r2SCAN predicts that a freestanding (001) thin film (t = 2.95 nm) of NbAs (space group I41md, tetragonal) (asymmetric slab of 20 atomic layers, ordered F adlayer (8.3 atoms/nm²) on the Nb-terminated top surface, 300 K, transport along the lower-conductivity in-plane <100> direction) (remark: not checked against measurements; for the clean film: magnetic here, unlike the bulk, perhaps spuriously) has a ballistic conductance normalized to the clean-film value in the same crystallographic direction of 0.804.

r2SCAN gives a freestanding (111) thin film (t = 0.71 nm) of Al3Sc (space group Pm-3m, cubic) (thickness: 3 atomic layers, top-side adsorbate: ordered F at 3.5 atoms/nm², temperature: 300 K, transport direction: [10-1]) (remark: not checked against measurements; for the clean film: very sensitive to the Fermi level) a ballistic conductance normalized to the clean-film value in the same crystallographic direction of 0.958.